First-principles data

Sr2RuH6 [Fm-3m] (+2% biaxial strain in the (001) plane) was studied in DD-r²SCANH, where its calculated smallest valence-to-conduction band gap at the same k-point equals 4.661 eV.

SrZnOTe [P63mc] was studied in HSE06, where its calculated smallest valence-to-conduction band gap at the same k-point equals 2.905 eV.

ordered In0.5Al0.5P0.5As0.5 [Pmm2] ([001] axis strained uniaxially by +1.5%) was studied in r²SCAN+D3(BJ), where its calculated smallest valence-to-conduction band gap at the same k-point equals 1.341 eV.

Within HSE06, scheelite-type zirconium orthogermanate is found to have a calculated smallest valence-to-conduction band gap at the same k-point of 5.951 eV.